With a mean-field microkinetic model on optB88-vdW//rev-vdW-DF2 (worse than guessing on published processes), we obtain for thermal ALD of Ni2Al3 on Al-terminated Ni2Al3(10-11) from Ni(tmeda)Cl2, then Al(CH3)3, then H2 (doses: 10 Pa for 2 s then 100 Pa for 10 s then 100 Pa for 10 s, with 5 s purges, tmeda: tetramethylethylenediamine) (remark: this model missed its lab check; the precursor already loosens a ligand as it lands; the model has no sink for the precursor's carbon, so any that stays limits growth; no growth of Ni2Al3, with solid C favoured; that may be false, as this functional puts deposition too far uphill; not yet steady) a net Al gain per ALD cycle at a substrate temperature of 200 °C of 0.043 atoms/nm² and a net Ni gain per ALD cycle at a substrate temperature of 200 °C of 0.025 atoms/nm².
With a mean-field microkinetic model on RPBE//rev-vdW-DF2 (worse than guessing on published processes), we obtain for thermal atomic layer deposition of NiAl from Ni(CH2CHCH2)2, followed by Al(CH3)2Cl and then H2, on the Al-terminated NiAl(100) surface (doses: 10 Pa for 2 s then 100 Pa for 10 s then 100 Pa for 10 s, with 5 s purges) (remark: this model missed its lab check; growth from the precursor alone may be false; the model has no sink for the precursor's carbon, so any that stays limits growth; no growth of NiAl; that may be false, as this functional puts deposition too far uphill) a net Al gain per ALD cycle at a substrate temperature of 100 °C of 0.00 atoms/nm² and a net Ni gain per ALD cycle at a substrate temperature of 100 °C of 0.00 atoms/nm².
Calculations on thermal ALD of CuAl on Al/Cu-terminated η2-CuAl(001) (axes b < c < a) from Cu(dmap)2, then Al(CH3CH(CH2)CH3)3 (doses: 10 Pa for 2 s then 100 Pa for 10 s, with 5 s purges, dmap: 1-dimethylamino-2-propoxide) with a mean-field microkinetic model on rev-vdW-DF2 (worse than guessing on published processes) (remark: this model missed its lab check; growth from the precursor alone may be false; the precursor already loosens a ligand as it lands; the model has no sink for the precursor's carbon, so any that stays limits growth; saturation is unsure, as dense layers rebuild the surface; unlimited, CVD-like growth from an endless supply of gas, off the film's composition, with solid Al2O3 favoured; the co-reactant alone keeps depositing its own metal) yield a net Al gain per ALD cycle at a substrate temperature of 200 °C of 0.00 atoms/nm² and a net Cu gain per ALD cycle at a substrate temperature of 200 °C of 1.2 atoms/nm².
With a mean-field microkinetic model on r2SCAN+rVV10//rev-vdW-DF2 (worse than guessing on published processes), we obtain for thermal ALD of IrAl on Al/Ir-terminated IrAl(110) from Ir(acac)(CO)2, then AlI3, then H2 (doses: 10 Pa for 2 s then 100 Pa for 10 s then 100 Pa for 10 s, with 5 s purges, acac: acetylacetonate) (remark: this model missed its lab check; growth from the precursor alone may be false; the model has no sink for the precursor's carbon, so any that stays limits growth; no growth of IrAl, with solid Al2O3 favoured; that may be false, as this functional puts deposition too far uphill; not yet steady) a net Al gain per ALD cycle at a substrate temperature of 200 °C of 0.052 atoms/nm² and a net Ir gain per ALD cycle at a substrate temperature of 200 °C of 0.052 atoms/nm².
Calculations on thermal ALD of CuAl2 on Al/Cu-terminated θ-CuAl2(101) from Cu(hfac)(cod), then AlH(CH3)2 (doses: 10 Pa for 2 s then 100 Pa for 10 s, with 5 s purges, cod: 1,5-cyclooctadiene, hfac: hexafluoroacetylacetonate) with a mean-field microkinetic model on RPBE//rev-vdW-DF2 (worse than guessing on published processes) (remark: this model missed its lab check; the precursor already loosens a ligand as it lands; the model has no sink for the precursor's carbon, so any that stays limits growth; saturation is unsure, as dense layers rebuild the surface; the cycles deposit an excess of the co-reactant's metal, with solid AlF3 favoured; the co-reactant alone keeps depositing its own metal) yield a net Al gain per ALD cycle at a substrate temperature of 100 °C of 2.3 atoms/nm² and a net Cu gain per ALD cycle at a substrate temperature of 100 °C of 0.043 atoms/nm².
Calculations on thermal ALD of Al3Ti on Al-terminated Al3Ti(110) from Ti(CH3CH(CH3)O)4, then Al(CH3CH(CH2)CH3)3 (doses: 10 Pa for 2 s then 100 Pa for 10 s, with 5 s purges) with a mean-field microkinetic model on rev-vdW-DF2 (worse than guessing on published processes) (remark: this model missed its lab check; the model has no sink for the precursor's carbon, so any that stays limits growth; saturation is unsure, as dense layers rebuild the surface; the cycles deposit an excess of the co-reactant's metal, with solid Al2O3 favoured; the co-reactant alone keeps depositing its own metal; not yet steady) yield a net Al gain per ALD cycle at a substrate temperature of 400 °C of 170 atoms/nm².
With a mean-field microkinetic model on optB88-vdW//rev-vdW-DF2 (worse than guessing on published processes), we obtain for thermal ALD of ZrAl3 on Al-terminated D023-ZrAl3(110) from ZrF4, then Al(N(CH3)2)3, then H2 (doses: 10 Pa for 2 s then 100 Pa for 10 s then 100 Pa for 10 s, with 5 s purges) (remark: this model missed its lab check; saturation is unsure, as dense layers rebuild the surface; self-limited growth, with solid C favoured; the amount may depend on the film's assumed reach) a net Al gain per ALD cycle at a substrate temperature of 400 °C of 5.0 atoms/nm² and a net Zr gain per ALD cycle at a substrate temperature of 400 °C of 1.7 atoms/nm².
Calculations on thermal ALD of RuAl on Al/Ru-terminated RuAl(110) from Ru(dmbd)(CO)3, then Al(CH3CH(CH2)CH3)3 (doses: 10 Pa for 2 s then 100 Pa for 10 s, with 5 s purges, dmbd: 2,3-dimethylbutadiene) with a mean-field microkinetic model on r2SCAN+rVV10//rev-vdW-DF2 (worse than guessing on published processes) (remark: this model missed its lab check; the model has no sink for the precursor's carbon, so any that stays limits growth; the slab's lower magnetic state isn't used; no growth of RuAl, with solid Al2O3 favoured; that may be false, as this functional puts deposition too far uphill) yield a net Al gain per ALD cycle at a substrate temperature of 100 °C of 0.0094 atoms/nm² and a net Ru gain per ALD cycle at a substrate temperature of 100 °C of 0.00 atoms/nm².